{"formula": "Ga4GeSb2Se", "sg": "I-42m", "xc": "HSE06 hybrid DFT", "theoretical min. direct gap [eV]": 0.71}